Fe5Co4Pd (space group P4/mmm), -0.5% biaxial strain in the (001) plane | EAM (force field) (remark: doubtful: it relaxed to a cell whose proportions differ from the given one's by over 8%) | elastic strain energy: 0.182 meV atom⁻¹ | average in-plane normal stress (+ tensile, − compressive): -0.471 GPa